Relaxed structures from a DFT study of these cases:
- a Ga dangling bond (backed by three As) with added Cl near the interface of Al2O3 on In0.5Ga0.5As(110)
- a Ga dangling bond (backed by three As) near the interface of Al2O3 on In0.5Ga0.5As(110)

They can include metastable forms and reference structures, such as a clean host or a free molecule. Learned potentials proposed many of the starting structures, and made any amorphous part.

A periodic cell (Al60As54ClGa30H3In24O90), relaxed in r2SCAN:
262
Lattice="11.849 0 0 0 12.4576 0 0.4713 -0.3127 30.4117" pbc="T T T"
As 1.661 4.142 0.109
As 1.624 8.246 0.154
As 7.353 8.272 0.16
As 1.637 0.001 0.282
As 7.813 4.156 0.422
Ga 3.096 6.212 0.457
Ga 9.064 1.911 0.638
Ga 8.889 6.467 0.652
Ga 8.929 10.036 0.717
Ga 2.779 2.116 0.825
Ga 2.741 10.314 0.759
As 7.724 12.291 0.786
H 8.536 12.307 2.065
In 0.229 4.145 2.321
In 0.277 8.236 2.408
In 6.056 8.228 2.445
In 6.115 4.184 2.482
As 10.442 6.214 2.536
In 0.17 12.374 2.465
As 10.492 2.048 2.607
As 4.46 2.135 2.597
As 4.433 6.183 2.554
As 4.405 10.276 2.557
As 10.449 10.257 2.62
In 5.844 12.414 2.675
As 1.698 4.138 4.544
As 1.734 -0.04 4.59
As 7.611 -0.037 4.642
Ga 9.008 2.04 4.622
As 7.669 4.126 4.596
Ga 3.128 6.175 4.632
Ga 9.044 6.203 4.611
As 1.744 8.238 4.589
As 7.642 8.258 4.556
Ga 3.073 10.326 4.638
Ga 9.001 10.332 4.635
Ga 3.067 2.074 4.664
In 0.123 4.116 6.642
In 0.118 8.265 6.644
In 0.129 -0.027 6.661
In 6.051 -0.023 6.747
As 10.373 2.039 6.688
As 4.449 2.052 6.725
In 6.07 4.116 6.688
As 4.464 6.182 6.701
As 10.376 6.19 6.695
In 6.066 8.254 6.659
As 4.475 10.34 6.658
As 10.378 10.352 6.682
As 1.721 -0.028 8.744
As 1.705 4.125 8.747
Ga 3.075 6.199 8.743
As 1.709 8.276 8.728
As 7.667 8.269 8.742
Ga 3.081 10.348 8.686
Ga 9.019 10.356 8.749
As 7.659 -0.023 8.807
Ga 3.076 2.059 8.796
Ga 9.024 2.05 8.774
As 7.654 4.116 8.781
Ga 9.021 6.192 8.777
As 4.493 10.349 10.689
In 11.974 -0.019 10.827
As 4.46 6.193 10.787
In 6.064 8.257 10.815
In 11.97 8.277 10.823
As 10.368 10.357 10.812
In 6.047 -0.005 10.882
As 4.443 2.054 10.88
As 10.375 2.06 10.852
In 6.058 4.121 10.869
In 11.992 4.117 10.86
As 10.382 6.189 10.862
Ga 3.14 10.336 12.713
Ga 3.121 6.198 12.847
Ga 8.929 10.378 12.826
As 1.756 -0.062 12.885
Ga 8.991 2.075 12.922
As 1.778 4.117 12.925
Ga 9.015 6.216 12.942
As 1.753 8.275 12.872
As 7.619 8.263 12.926
As 7.612 0.023 12.976
Ga 3.122 2.026 12.993
As 7.618 4.152 12.986
As 4.613 10.449 14.656
In 11.824 -0.06 14.81
As 10.268 10.321 14.85
As 10.45 2.109 14.932
In 11.978 8.381 14.945
In 12.058 4.142 15.013
As 4.396 6.19 14.96
As 10.459 6.223 14.992
In 6.002 8.254 15.016
As 4.452 2.021 15.144
In 6.016 4.106 15.102
In 6.271 0.049 15.283
Ga 2.952 10.457 16.408
Ga 2.655 6.485 16.687
As 1.55 -0.024 16.901
Ga 8.926 10.294 16.93
Ga 2.799 2.067 17.018
As 7.929 3.876 16.962
Ga 9.017 6.069 16.991
As 1.512 8.593 17.13
As 7.561 8.107 17.154
Ga 9.611 1.821 17.27
As 1.496 4.304 17.302
As 7.854 0.039 17.426
Cl 4.734 11.151 17.829
H 7.152 4.029 18.252
O 10.326 9.968 18.289
O 10.843 2.8 18.444
O 3.568 6.62 18.361
O 3.363 1.463 18.889
O 9.977 5.529 18.853
O 10.469 0.462 19.068
O 4.978 4.043 19.149
Al 11.341 4.424 19.092
Al 10.974 11.321 19.218
Al 2.103 0.116 19.293
Al 3.782 5.253 19.418
Al 3.849 7.804 19.636
Al 7.03 8.42 19.625
O 5.154 8.959 19.61
Al 9.729 9.074 19.724
O 8.051 9.845 19.7
O 0.79 11.148 19.71
O 8.748 7.627 19.851
Al 11.168 1.799 19.973
Al 4.021 2.656 19.999
O 2.763 4.055 20.239
Al 4.863 10.631 20.204
O 6.342 11.538 20.168
O 1.105 1.332 20.281
Al 8.996 5.999 20.25
O 3.17 11.271 20.281
O 5.942 2.269 20.399
Al 6.239 3.986 20.408
O 0.702 5.677 20.424
O 2.277 8.337 20.376
O 7.345 5.355 20.543
O 4.508 6.449 20.56
Al 1.875 10.089 20.555
O 10.929 3.585 20.736
O 11.266 8.506 20.674
Al 6.351 0.666 20.804
O 10.069 10.718 20.771
Al 8.102 11.173 20.791
Al 0.772 7.367 20.921
O 8.081 0.517 21.132
O 6.701 7.915 21.403
Al 1.653 4.586 21.507
Al 5.943 6.291 21.628
O 10.69 1.182 21.717
O 3.544 2.132 21.688
Al 1.854 1.758 21.808
O 5.45 4.461 21.94
O 9.819 5.91 21.875
Al 11.16 9.927 21.987
O 5.242 0.42 22.093
O 4.965 10.184 22.053
O 1.163 9.945 22.164
Al 9.033 1.39 22.26
Al 10.209 4.179 22.251
O 7.768 10.448 22.416
O 1.13 3.174 22.536
Al 6.426 9.251 22.528
O 8.747 3.123 22.624
O 2.613 5.418 22.728
O 0.553 7.054 22.726
O 1.42 0.474 22.979
Al 4.816 1.962 23.018
Al 10.611 7.129 23.012
Al 11.475 0.395 23.083
O 5.194 6.565 23.193
O 10.405 8.857 23.192
Al 4.752 11.578 23.208
O 11.021 11.219 23.312
Al 4.312 5.007 23.352
O 8.935 0.411 23.735
O 11.128 4.366 23.735
Al 1.953 9.648 23.721
O 2.877 8.162 23.826
O 6.444 1.949 23.91
Al 1.951 6.599 23.927
Al 7.944 11.358 23.963
Al 7.592 3.279 24.123
O 4.265 3.402 24.07
O 3.205 10.871 24.136
O 4.089 0.715 24.177
O 6.104 8.734 24.171
O 6.241 11.658 24.186
Al 0.462 2.974 24.322
O 11.181 1.532 24.395
Al 4.514 7.639 24.406
Al 2.348 0.55 24.505
O 10.111 6.69 24.633
Al 10.701 10.015 24.61
O 6.937 4.744 24.655
O 3.58 6.014 24.921
O 0.685 9.661 24.919
O 2.057 2.222 24.98
O 8.847 10.241 24.972
Al 9.499 1.251 25.247
Al 5.978 0.63 25.283
Al 11.222 5.318 25.278
O 8.819 2.895 25.361
O 0.893 6.383 25.402
Al 3.688 2.776 25.605
O 12.082 3.825 25.881
Al 6.542 8.512 25.887
O 7.703 0.438 25.972
Al 3.327 11.008 25.971
O 2.054 -0.22 26.054
O 7.511 7.012 26.067
O 4.811 8.17 26.131
Al 9.261 7.021 26.164
Al 6.846 5.307 26.283
O 4.93 11.464 26.319
O 5.017 1.795 26.355
O 10.763 10.311 26.382
Al 3.771 5.6 26.651
O 2.984 3.978 26.759
O 10.182 5.634 26.774
O 2.517 9.697 26.827
Al 0.648 9.939 26.773
Al 8.97 10.086 26.797
O 10.075 1.39 26.898
O 7.122 9.809 26.933
O 5.366 5.42 27.074
Al 1.174 6.811 27.147
Al 8.976 3.041 27.162
Al 1.315 3.66 27.282
O 9.441 8.359 27.295
O 2.892 6.952 27.441
O 7.727 4.306 27.483
Al 3.73 8.555 27.527
O 12.142 8.27 27.585
Al 7.912 0.33 27.736
Al 5.749 10.727 27.708
Al 1.759 0.304 27.837
O 0.94 1.959 27.827
O 0.73 5.269 27.96
O 0.494 11.445 27.964
O 9.065 11.453 27.991
Al 4.964 1.209 28.099
Al 11.083 1.84 28.249
O 6.276 -0.131 28.319
O 3.396 0.555 28.251
O 8.021 1.986 28.274
O 10.398 3.49 28.321
Al 10.845 5.197 28.36
O 4.722 9.58 28.499
Al 10.661 8.245 28.625
Al 10.719 11.471 28.786
Al 6.939 3.324 28.854
O 5.418 2.573 29.048
O 10.507 6.598 29.358
O 10.696 0.696 29.511
O 10.583 9.804 29.493
H 4.646 5.909 29.728

A periodic cell (Al60As54ClGa30H3In24O90), relaxed in r2SCAN:
262
Lattice="11.849 0 0 0 12.4576 0 0.4713 -0.3127 30.4117" pbc="T T T"
As 1.667 4.151 0.125
As 1.628 8.252 0.162
As 7.363 8.28 0.166
As 1.638 0.008 0.301
As 7.821 4.171 0.438
Ga 3.101 6.219 0.468
Ga 9.07 1.922 0.644
Ga 8.901 6.477 0.661
Ga 8.938 10.043 0.723
Ga 2.78 2.123 0.837
Ga 2.739 10.319 0.775
As 7.733 12.299 0.796
H 8.543 12.316 2.076
In 0.233 4.154 2.333
In 0.281 8.243 2.414
In 6.062 8.236 2.449
In 6.118 4.195 2.49
In 0.168 12.381 2.478
As 4.465 2.144 2.606
As 10.494 2.057 2.617
As 4.436 6.193 2.564
As 10.447 6.223 2.55
As 4.409 10.283 2.567
As 10.451 10.263 2.633
In 5.847 12.423 2.68
As 1.736 -0.034 4.599
Ga 9.008 2.047 4.628
As 1.701 4.145 4.554
As 7.67 4.133 4.606
Ga 3.129 6.183 4.638
Ga 9.044 6.21 4.62
As 1.746 8.246 4.595
As 7.643 8.265 4.566
Ga 3.076 10.333 4.647
Ga 9 10.339 4.644
As 7.611 -0.03 4.651
Ga 3.069 2.08 4.671
In 0.121 4.123 6.647
In 0.115 8.273 6.643
In 0.129 -0.022 6.668
As 10.373 2.044 6.693
As 4.448 2.058 6.734
In 6.068 4.122 6.693
As 4.465 6.189 6.705
As 10.375 6.197 6.704
In 6.066 8.26 6.667
As 4.475 10.347 6.669
As 10.375 10.359 6.693
In 6.051 -0.017 6.755
Ga 3.071 6.205 8.74
As 1.706 8.282 8.726
Ga 3.079 10.353 8.695
As 1.718 -0.024 8.752
As 7.655 -0.018 8.818
Ga 3.071 2.063 8.801
Ga 9.021 2.053 8.775
As 1.701 4.131 8.751
As 7.654 4.12 8.784
Ga 9.019 6.196 8.786
As 7.665 8.274 8.752
Ga 9.015 10.363 8.76
As 4.489 10.353 10.701
In 11.968 -0.018 10.832
As 4.461 6.196 10.779
In 6.06 8.262 10.824
In 11.965 8.284 10.815
As 10.358 10.361 10.827
In 6.04 0 10.892
As 4.436 2.058 10.885
As 10.371 2.061 10.852
In 6.054 4.122 10.867
In 11.987 4.12 10.861
As 10.378 6.195 10.872
Ga 3.137 10.347 12.725
Ga 3.114 6.195 12.827
Ga 8.914 10.393 12.84
As 1.75 -0.059 12.889
Ga 8.985 2.068 12.915
As 1.77 4.117 12.925
Ga 9.001 6.215 12.947
As 1.754 8.278 12.854
As 7.612 8.268 12.943
As 7.595 0.03 12.996
Ga 3.12 2.025 12.999
As 7.616 4.149 12.982
As 4.608 10.479 14.679
In 11.847 -0.066 14.84
As 10.451 2.096 14.912
As 4.381 6.175 14.94
In 11.967 8.384 14.91
As 10.264 10.33 14.856
In 12.038 4.142 15.005
As 10.439 6.23 14.997
In 5.942 8.262 14.989
In 6.003 4.097 15.084
As 4.446 2.016 15.152
In 6.281 0.058 15.327
Ga 2.957 10.467 16.44
Ga 2.591 6.469 16.616
As 1.566 -0.009 16.921
Ga 2.784 2.096 17.021
As 7.916 3.857 16.951
Ga 9.018 6.032 17.008
Ga 8.986 10.308 16.972
As 7.554 8.113 17.126
As 1.493 8.595 17.077
Ga 9.614 1.84 17.239
As 1.457 4.297 17.29
As 7.887 0.042 17.468
Cl 4.761 11.074 17.896
H 7.176 3.977 18.268
O 3.5 6.61 18.281
O 10.39 9.911 18.304
O 10.836 2.754 18.45
O 3.345 1.525 18.859
O 9.945 5.488 18.86
O 10.535 0.372 19.082
O 4.988 4.059 19.112
Al 11.3 4.371 19.155
Al 11.112 11.253 19.216
Al 2.095 0.155 19.344
Al 3.775 5.256 19.338
Al 3.448 7.763 19.617
Al 7.273 8.361 19.56
O 0.94 11.006 19.626
O 8.132 9.86 19.685
Al 9.809 9.082 19.783
O 8.832 7.607 19.898
O 3.828 9.393 19.94
Al 11.127 1.744 19.991
Al 4.019 2.681 19.991
O 2.773 4.083 20.213
O 6.313 11.502 20.212
O 1.07 1.347 20.294
Al 8.993 5.957 20.272
O 1.883 8.081 20.338
O 5.964 2.29 20.384
Al 6.234 4.014 20.38
Al 4.68 10.862 20.373
O 7.287 5.443 20.496
O 0.544 5.48 20.462
O 4.399 6.524 20.466
Al 2.108 9.991 20.509
O 3.104 11.683 20.544
O 10.758 3.501 20.743
Al 6.374 0.677 20.786
O 11.128 8.381 20.823
O 10.175 10.687 20.784
Al 8.124 11.181 20.782
Al 0.561 7.181 20.96
O 8.102 0.514 21.113
O 6.49 8.071 21.168
Al 1.671 4.526 21.517
Al 5.829 6.369 21.498
O 10.678 1.141 21.74
O 3.554 2.156 21.681
Al 1.876 1.7 21.812
O 5.4 4.524 21.868
O 9.767 5.881 21.908
Al 11.245 9.887 22.021
O 5.311 0.467 22.12
O 1.249 9.926 22.126
O 4.944 10.28 22.14
Al 9.029 1.384 22.277
Al 10.18 4.151 22.282
O 7.782 10.44 22.398
O 1.126 3.129 22.525
Al 6.383 9.309 22.474
O 8.715 3.11 22.657
O 2.606 5.411 22.72
O 0.482 6.94 22.764
O 1.419 0.464 23.012
Al 4.829 1.99 23.017
Al 10.559 7.13 23.04
Al 11.478 0.383 23.103
O 5.176 6.629 23.101
Al 4.325 5.04 23.326
O 10.447 8.857 23.265
O 11.062 11.202 23.327
Al 4.763 11.655 23.273
O 8.932 0.405 23.749
O 11.121 4.333 23.748
Al 1.979 9.68 23.715
O 2.863 8.165 23.819
O 6.447 1.974 23.949
Al 1.933 6.6 23.909
Al 7.963 11.341 23.954
O 4.28 3.43 24.051
O 6.153 8.725 24.115
O 4.086 0.749 24.17
Al 7.597 3.298 24.157
O 3.212 10.906 24.181
O 6.275 11.69 24.222
Al 0.461 2.958 24.326
O 11.177 1.521 24.414
Al 4.517 7.661 24.369
Al 2.351 0.544 24.525
Al 10.734 10.027 24.639
O 6.912 4.76 24.667
O 10.082 6.656 24.652
O 3.632 6.027 24.891
O 0.723 9.69 24.937
O 2.067 2.227 24.982
O 8.872 10.259 24.986
Al 6.037 0.674 25.307
Al 9.493 1.257 25.27
Al 11.227 5.308 25.282
O 8.832 2.917 25.384
O 0.906 6.375 25.406
Al 3.702 2.784 25.584
Al 6.564 8.532 25.849
O 12.09 3.82 25.887
O 7.738 0.485 26.008
Al 3.338 11.026 26.008
O 2.074 -0.195 26.092
O 7.52 7.027 26.072
O 4.826 8.213 26.082
Al 9.269 7.017 26.193
Al 6.848 5.326 26.299
O 4.944 11.48 26.338
O 5.025 1.807 26.361
O 10.784 10.31 26.409
Al 3.792 5.611 26.627
O 3.003 3.992 26.737
O 10.208 5.639 26.798
Al 0.674 9.947 26.792
Al 8.987 10.091 26.81
O 10.09 1.41 26.918
O 2.536 9.712 26.86
O 7.14 9.818 26.916
O 5.376 5.462 27.1
Al 1.194 6.814 27.145
Al 8.996 3.057 27.185
Al 1.338 3.666 27.273
O 9.456 8.361 27.313
O 2.916 6.965 27.414
O 7.734 4.319 27.492
Al 3.763 8.56 27.508
O 12.162 8.271 27.593
Al 5.776 10.732 27.709
Al 7.939 0.349 27.77
O 0.962 1.973 27.846
Al 1.778 0.317 27.868
O 0.762 5.272 27.965
O 0.512 11.454 27.985
O 9.082 11.459 28.005
Al 4.979 1.216 28.107
O 6.299 -0.123 28.329
O 3.415 0.561 28.287
Al 11.104 1.854 28.266
O 8.045 2.005 28.307
O 10.418 3.503 28.348
Al 10.88 5.204 28.38
O 4.763 9.566 28.49
Al 10.685 8.25 28.637
Al 10.736 11.477 28.799
Al 6.951 3.341 28.869
O 5.433 2.584 29.051
O 10.533 6.605 29.378
O 10.709 0.705 29.524
O 10.599 9.809 29.506
H 4.651 5.917 29.741

A periodic cell (Al60As54ClGa30H3In24O90), relaxed in HSE06:
262
Lattice="11.849 0 0 0 12.4576 0 0.4713 -0.3127 30.4117" pbc="T T T"
As 1.662 4.145 0.138
As 1.631 8.24 0.181
As 7.361 8.262 0.177
As 1.64 0 0.3
As 7.816 4.137 0.427
Ga 3.106 6.208 0.479
Ga 9.073 1.903 0.642
Ga 8.899 6.453 0.656
Ga 8.949 10.021 0.722
Ga 2.739 10.312 0.796
As 7.752 12.278 0.822
Ga 2.778 2.115 0.856
H 8.577 12.291 2.097
In 0.237 4.143 2.344
In 0.284 8.229 2.429
In 6.126 4.179 2.492
As 10.452 6.208 2.547
In 6.07 8.224 2.462
In 0.178 12.374 2.479
As 10.504 2.046 2.613
As 4.476 2.13 2.615
As 4.453 6.179 2.572
As 4.423 10.272 2.577
As 10.467 10.254 2.63
In 5.855 12.411 2.684
As 1.739 -0.043 4.603
Ga 9.017 2.037 4.628
As 1.705 4.135 4.562
As 7.675 4.123 4.606
Ga 3.138 6.171 4.646
Ga 9.051 6.201 4.621
As 1.75 8.234 4.605
As 7.648 8.257 4.572
Ga 9.01 10.332 4.643
As 7.616 -0.039 4.651
Ga 3.077 2.07 4.68
Ga 3.082 10.324 4.654
In 0.138 -0.028 6.672
As 10.386 2.038 6.694
As 4.463 2.051 6.739
In 0.131 4.117 6.655
In 6.077 4.116 6.694
As 4.479 6.182 6.714
As 10.389 6.19 6.704
In 0.125 8.266 6.655
In 6.074 8.255 6.672
As 4.488 10.341 6.674
As 10.39 10.353 6.691
In 6.061 -0.024 6.755
As 1.712 8.277 8.738
Ga 3.087 10.349 8.7
As 1.724 -0.027 8.756
As 7.662 -0.022 8.816
Ga 9.031 2.05 8.777
Ga 3.084 2.058 8.807
As 1.709 4.125 8.758
As 7.658 4.116 8.784
Ga 3.081 6.2 8.753
Ga 9.028 6.193 8.785
As 7.67 8.27 8.754
Ga 9.025 10.357 8.758
As 4.503 10.352 10.705
In 11.981 -0.02 10.838
As 4.471 6.196 10.796
In 6.069 8.26 10.825
In 11.976 8.28 10.83
As 10.378 10.359 10.823
In 6.053 -0.003 10.887
As 4.451 2.055 10.891
As 10.388 2.06 10.854
In 6.061 4.123 10.865
In 11.998 4.119 10.868
As 10.394 6.191 10.868
Ga 3.147 10.343 12.73
Ga 8.934 10.38 12.836
As 1.752 -0.06 12.902
Ga 8.994 2.075 12.915
As 1.779 4.121 12.931
Ga 3.124 6.203 12.854
Ga 9.02 6.217 12.946
As 1.755 8.281 12.877
As 7.62 8.264 12.935
As 7.613 0.024 12.982
Ga 3.124 2.025 13.002
As 7.619 4.153 12.977
As 4.632 10.449 14.672
In 11.824 -0.058 14.832
As 10.457 2.116 14.92
In 11.985 8.383 14.946
As 10.277 10.322 14.862
In 12.06 4.15 15.014
As 4.4 6.191 14.967
As 10.465 6.23 14.997
In 6.009 8.252 15.025
In 6.01 4.105 15.077
As 4.456 2.021 15.15
In 6.278 0.053 15.288
Ga 2.965 10.448 16.416
Ga 2.654 6.477 16.699
As 1.566 -0.031 16.904
As 7.907 3.899 16.941
Ga 8.937 10.299 16.946
Ga 2.802 2.065 17.031
Ga 9.014 6.083 16.994
As 1.513 8.589 17.13
Ga 9.568 1.862 17.23
As 7.564 8.121 17.166
As 1.481 4.294 17.31
As 7.857 0.047 17.429
Cl 4.732 11.152 17.845
H 7.116 4.033 18.223
O 10.323 9.959 18.311
O 10.803 2.78 18.441
O 3.564 6.612 18.372
O 3.354 1.466 18.898
O 9.957 5.52 18.854
O 10.461 0.439 19.098
Al 11.307 4.398 19.079
O 4.974 4.038 19.161
Al 10.972 11.308 19.242
Al 2.097 0.111 19.3
Al 3.782 5.251 19.432
Al 3.844 7.803 19.64
Al 7.025 8.421 19.638
O 5.147 8.958 19.618
Al 9.722 9.072 19.745
O 8.046 9.842 19.719
O 0.791 11.138 19.718
O 8.741 7.624 19.858
Al 11.155 1.784 19.97
Al 4.013 2.655 20.01
O 2.761 4.055 20.245
Al 4.859 10.63 20.213
O 6.338 11.54 20.179
O 1.096 1.326 20.284
Al 8.989 5.997 20.258
O 3.166 11.264 20.286
O 5.936 2.27 20.415
Al 6.227 3.987 20.424
O 0.708 5.684 20.44
O 2.273 8.335 20.378
O 7.338 5.35 20.55
O 4.506 6.451 20.563
Al 1.873 10.084 20.561
O 10.918 3.579 20.727
O 11.26 8.496 20.694
Al 6.346 0.666 20.816
O 10.066 10.7 20.791
Al 8.094 11.171 20.808
Al 0.772 7.367 20.935
O 8.074 0.512 21.15
O 6.693 7.915 21.412
Al 1.65 4.591 21.509
Al 5.935 6.292 21.632
O 10.685 1.19 21.727
O 3.533 2.129 21.693
Al 1.843 1.761 21.807
O 5.441 4.468 21.946
O 9.819 5.905 21.877
Al 11.163 9.915 22.001
O 5.232 0.421 22.097
O 4.963 10.186 22.063
Al 10.211 4.173 22.248
O 1.165 9.935 22.17
Al 9.031 1.391 22.268
O 7.76 10.447 22.431
O 1.123 3.177 22.531
Al 6.42 9.252 22.537
O 8.746 3.12 22.632
O 2.607 5.414 22.736
O 0.554 7.054 22.737
O 1.411 0.481 22.982
Al 4.807 1.959 23.02
Al 10.614 7.125 23.015
Al 11.467 0.395 23.087
O 5.186 6.562 23.196
O 10.413 8.851 23.212
Al 4.748 11.58 23.214
O 11.028 11.216 23.316
Al 4.304 5.006 23.353
O 8.938 0.41 23.739
O 11.127 4.361 23.731
Al 1.951 9.647 23.731
O 2.872 8.161 23.837
O 6.436 1.948 23.91
Al 1.95 6.597 23.933
Al 7.941 11.363 23.975
Al 7.59 3.272 24.129
O 4.262 3.4 24.068
O 3.197 10.876 24.138
O 4.083 0.714 24.178
O 6.099 8.723 24.175
O 6.237 11.662 24.189
Al 0.458 2.971 24.314
O 11.177 1.532 24.396
Al 4.509 7.633 24.408
Al 2.342 0.55 24.503
O 10.107 6.677 24.631
Al 10.705 10.019 24.619
O 6.937 4.732 24.666
O 3.574 6.011 24.921
O 0.685 9.67 24.928
O 2.053 2.221 24.977
O 8.857 10.254 24.977
Al 9.498 1.255 25.245
Al 5.973 0.634 25.279
Al 11.222 5.313 25.273
O 8.813 2.89 25.367
O 0.89 6.378 25.404
Al 3.683 2.771 25.599
O 12.081 3.821 25.87
Al 6.538 8.493 25.889
O 7.696 0.436 25.965
Al 3.32 11.013 25.973
O 2.05 -0.217 26.053
O 7.51 6.996 26.07
O 4.809 8.153 26.129
Al 9.258 7.007 26.159
Al 6.84 5.292 26.291
O 4.925 11.456 26.314
O 5.004 1.785 26.353
O 10.764 10.298 26.393
Al 3.768 5.597 26.649
O 2.981 3.974 26.753
O 10.182 5.625 26.766
O 2.517 9.697 26.826
Al 0.649 9.933 26.779
Al 8.97 10.075 26.796
O 10.07 1.384 26.895
O 7.122 9.794 26.923
O 5.36 5.414 27.073
Al 1.171 6.801 27.148
Al 8.968 3.028 27.166
Al 1.312 3.653 27.266
O 9.439 8.346 27.285
O 2.888 6.949 27.44
O 7.716 4.286 27.491
Al 3.728 8.551 27.517
O 12.144 8.26 27.587
Al 7.908 0.319 27.726
Al 5.748 10.714 27.692
Al 1.756 0.302 27.835
O 0.936 1.958 27.828
O 0.729 5.256 27.955
O 0.495 11.442 27.964
O 9.059 11.445 27.983
Al 4.957 1.188 28.092
Al 11.079 1.834 28.243
O 6.275 -0.147 28.308
O 3.39 0.536 28.254
O 8.024 1.967 28.277
O 10.393 3.483 28.316
Al 10.844 5.188 28.349
O 4.728 9.565 28.482
Al 10.657 8.235 28.616
Al 10.713 11.462 28.772
Al 6.939 3.298 28.86
O 5.423 2.544 29.042
O 10.505 6.587 29.347
O 10.692 0.687 29.5
O 10.576 9.796 29.481
H 4.656 5.906 29.744
